First-principles data

According to PW91, the (001) surface of ZrSi2-type HfSi2 (7.3 Å thick film) (remark: doubtful: it includes the strain energy of another functional's geometry) has a surface energy of 1.50 J/m².
At the PBE level, the (11-20) surface of In3As2Sb (P3m1, no. 156) (6.6 Å thick film) (remark: doubtful: it includes the strain energy of another functional's geometry) shows a surface energy of 0.44 J/m².